{"compound": "bixbyite In2O3", "space_group": "Ia-3", "system": "Y on In's site, charge +1, spin 1/2, on the In site with 6 O at a mean 2.19 Å, about C2 symmetry, nucleus: Y with 6 O at 2.19 to 2.30 Å, part of the defect, 3.69 Å from the atom with the most spin", "method": "r2SCAN on HSE06 geometries", "remark": "the isotropic part lacks core polarization", "isotropic part of the ⁸⁹Y hyperfine tensor [MHz]": 0.01, "⁸⁹Y dipolar hyperfine coupling constant T (A∥ = A_iso + 2T) [MHz]": 0.07}